DFT results

- carbon-depositing step CHC* → CH* + C* on the (111) face of iridium: rev-vdW-DF2 (remark: this method missed its lab check) activation barrier from the adsorbed reactant 0.72 eV
- CH₃C(O)OOH + GeH₂F(GeH₃) → CH₃COOH + GeHF(OH)(GeH₃) (in water), 1 M undissociated species in pure water, implicit solvent only: PBE0-D3(BJ)/SMD//B3LYP-D4 (remark: checked against only a few measurements) Gibbs energy of reaction at 25 °C -372.1 kJ/mol